First-principles data

Task: estimate the rev-vdW-DF2 result for Ti3VSe3Te5 [P3m1, no. 156].
Answer: E_f -0.67 eV per atom

Task: estimate the PBEsol result for LiMgPdSn-type CrFeCoGe.
Answer: E_f -0.11 eV per atom

Task: estimate the LDA result for Ca2Zr2N5 [P4/mmm, no. 123].
Answer: E_f -1.07 eV per atom

Q: What does r2SCAN give for Au2CdGeTe4 [I-42m, no. 121]?
A: The E_f is -0.16 eV per atom.